Simulation summary

[PBEsol] hexagonal Cr5Ge3C (space group P63/mcm): formation energy per atom = -0.09 eV/atom
[LDA] tetragonal ScPSe (space group P4/nmm): formation energy per atom = -1.39 eV/atom
[MS-PBEl] rhombohedral RbWCl6 (space group R-3m) (remark: doubtful: it includes the strain energy of another functional's geometry): formation energy per atom = -1.06 eV/atom
[LDA] monoclinic Hf3TiS2Se6 (space group C2) (remark: doubtful: it includes the strain energy of another functional's geometry): formation energy per atom = -1.34 eV/atom
[r2SCAN+D3(BJ)] TiMoSe4 (space group C2/m): formation energy per atom = -0.88 eV/atom
[WC] Ni2AlSi2Ge (space group P21) (remark: doubtful: it includes the strain energy of another functional's geometry): formation energy per atom = -0.43 eV/atom
[PET-OMat-S (machine-learned potential)] monoclinic PtPdV6Si4 (space group Pm): formation energy per atom = -0.44 eV/atom
[PET-OMat-S (machine-learned potential)] Y4BiP3S4 (space group I-42m): formation energy per atom = -1.46 eV/atom
[vdW-DF2] monoclinic AsSe2 (space group C2/m) (remark: doubtful: it includes the strain energy of another functional's geometry): formation energy per atom = 0.07 eV/atom
[r2SCAN+rVV10] monoclinic ScGeTe3 (space group P21/m): formation energy per atom = -0.69 eV/atom
[r2SCAN+D3(BJ)] Mo5S6Se4 (space group Cm), sheet, 1 layer: formation energy per atom = -0.85 eV/atom
[TM] monoclinic CuClI (space group C2/m), 2D form, thickness 1 layer (remark: doubtful: it includes the strain energy of another functional's geometry): formation energy per atom = -0.39 eV/atom
[r²SCAN] tetragonal IrCo5Ni (space group I4mm) (remark: doubtful): formation energy per atom = 0.03 eV/atom
[PET-MAD-S 1.6 (machine-learned potential)] orthorhombic Cd2Hg3S3Se2 (space group Imm2): formation energy per atom = -0.46 eV/atom
[PET-OMat-S (machine-learned potential)] Fe3Pt2Ni (space group P4/mmm): formation energy per atom = -0.15 eV/atom
[r²SCAN] hexagonal MgNi2In (space group P63/mmc): formation energy per atom = -0.15 eV/atom
[HSE06] orthorhombic ZnCd2Te3 (space group Cmc21): formation energy per atom = -0.59 eV/atom
[HSE06] trigonal LaIrRhO6 (space group P312) (remark: not the ground state; doubtful: it includes the strain energy of another functional's geometry): formation energy per atom = -1.55 eV/atom
[BEEF-vdW] AuAgGe4P4 (space group P2/c) (remark: doubtful: it includes the strain energy of another functional's geometry): formation energy per atom = 0.20 eV/atom
[r²SCAN] Ta2CrS5Se (space group Cm), sheet, 1 layer (remark: doubtful: it includes the strain energy of another functional's geometry): formation energy per atom = -1.02 eV/atom
[HSE06] tetragonal Tl2SeBr6 (space group I4/m): formation energy per atom = -0.55 eV/atom
[MS2] Ge3C2 (space group Imm2) (remark: doubtful: it includes the strain energy of another functional's geometry): formation energy per atom = 0.52 eV/atom
[LDA] triclinic CuInSeS (space group P1) (remark: doubtful: it includes the strain energy of another functional's geometry): formation energy per atom = -0.49 eV/atom
[r²SCAN] monoclinic Zr5Se3S (space group Cm): formation energy per atom = -1.33 eV/atom
[rMS-RPBEl] monoclinic Sr3V2O8 (space group C2) (remark: doubtful: it includes the strain energy of another functional's geometry): formation energy per atom = -2.71 eV/atom
[PBEsol] monoclinic Cu2ZnGeTeSe3 (space group Cm): formation energy per atom = -0.28 eV/atom
[HSE06] monoclinic TaSn3S6Se2 (space group Pm) (remark: doubtful: it includes the strain energy of another functional's geometry): formation energy per atom = -0.53 eV/atom
[PBEsol] orthorhombic Rb2GeClI3 (space group Immm): formation energy per atom = -1.27 eV/atom
[SCAN+rVV10] HfZrAuAg (space group P4mm) (remark: doubtful: it includes the strain energy of another functional's geometry): formation energy per atom = -0.46 eV/atom
[PBEsol] orthorhombic Mg2Mn2TeSe3 (space group Fmm2) (remark: not the ground state): formation energy per atom = -0.62 eV/atom
[TPSS] RuOsTe2Se2 (space group C2) (remark: doubtful: it includes the strain energy of another functional's geometry): formation energy per atom = -0.14 eV/atom
[HSE06] trigonal Rh7Ni2 (space group P-31m) (remark: doubtful: it includes the strain energy of another functional's geometry): formation energy per atom = -0.05 eV/atom